{"formula": "SixTi1−xC (x = 0.969)", "sg": "F-43m", "case": "random solid solution", "xc": "hybrid DFT (HSE06)", "calculated bandgap [eV]": 2.31}
{"formula": "Sc0.25Bi0.75VO4", "sg": "I41/amd", "case": "random alloy", "xc": "hybrid DFT (HSE06)", "calculated bandgap [eV]": 3.93}
{"formula": "AgxCu1−xGaO2 (x = 0.733)", "sg": "R-3m", "case": "random solid solution", "xc": "hybrid DFT (HSE06)", "calculated bandgap [eV]": 2.04}
{"formula": "Tl2CuCl2F2", "sg": "Cmce", "xc": "r2SCAN+rVV10", "calculated bandgap [eV]": 1.15}
{"formula": "Te0.938Se0.062O3", "sg": "R-3c", "case": "random alloy", "xc": "hybrid DFT (HSE06)", "calculated bandgap [eV]": 2.80}
{"formula": "CaMoxMn1−xO3 (x = 0.5)", "sg": "Pnma", "case": "random solid solution", "xc": "hybrid DFT (HSE06)", "calculated bandgap [eV]": 1.03}
{"formula": "(ZnxMg1−x)2PN3 (x = 0.9)", "sg": "Cmc2_1", "case": "random solid solution", "xc": "hybrid DFT (HSE06)", "calculated bandgap [eV]": 4.27}